DFT results

crystal & case & theory & remark & result \\
\hline
pristine Ru(0001) & reaction Hf(NO3)4 → HfN4O12* (with its ring open) at a full inhibitor layer of bis(dimethylamino)dimethylsilane (bound by SiMe2(NMe2)2 → SiC6H17N2* + ½ H2; 1.9 per nm²), less one molecule per cell,, 1.57 nm² cell, gas at 10 Pa & transition-state theory on rev-vdW-DF2//r²SCAN+rVV10 & not checked against measurements; an upper limit; other bonds change too; with estimated vibrations & log10 of the net rate per site in s⁻¹, ignoring competing reactions (150 °C) 4.1; log10 of the net rate per site in s⁻¹, ignoring competing reactions (250 °C) 4.0; log10 of the net rate per site in s⁻¹, ignoring competing reactions (350 °C) 4.0 \\
amorphous InGaZnO$_4$ surface with an OH density of 6.9 nm⁻² & reaction O-Si(SiCl3)Cl2* + H2O → O-Si(SiCl3)Cl(OH)* + HCl (co-reactant's ligand exchange; following O-H* + Si2Cl6 → O-Si(SiCl3)Cl2* + HCl; the grafted Si is bonded to one O of the surface; SiCl3 = trichlorosilyl), 1.16 nm² cell & transition-state theory on rev-vdW-DF2//r²SCAN+rVV10 & r2SCAN+rVV10 missed its lab check on barriers; one patch of a glass that a learned potential made & log10 of the rate of crossing the barrier in s⁻¹ (from the gas at 1 Torr, per free site, 100 °C) 0.8; log10 of the rate of crossing the barrier in s⁻¹ (from the gas at 1 Torr, per free site, 200 °C) 1.0; log10 of the rate of crossing the barrier in s⁻¹ (from the gas at 1 Torr, per free site, 300 °C) 1.2; log10 of the rate of crossing the barrier in s⁻¹ (from the gas at 1 Torr, per free site, 400 °C) 1.4; log10 of the rate constant of crossing the barrier in s⁻¹ (from an intermediate, 100 °C) 1.7; log10 of the rate constant of crossing the barrier in s⁻¹ (from an intermediate, 200 °C) 4.1 \\